We ran HSE06 hybrid DFT on the (110) surface of VGeO4 in I4_1md, no. 109 (4.4 Å slab) and found that its E_surf is 0.98 J/m².
When the (110) surface of TiPd3Zn2 in P4/mmm (8.1 Å film) is calculated with r2SCAN+D3(BJ)-ATM, the E_surf is 1.92 J/m².